{"compound": "W2C", "space_group": "P-31m", "system": "dissolved Fe, rich limits set by the pure elements or spontaneous vacancies, ignoring other compounds", "method": "r²SCAN", "remark": "this method missed its lab check", "equilibrium activation energy Q for diffusion via W vacancies in the W-rich limit, measured from its lowest-energy site [eV]": 3.92, "activation energy for W-vacancy-mediated diffusion at equilibrium under C-rich conditions, referenced to the most stable site [eV]": 3.88}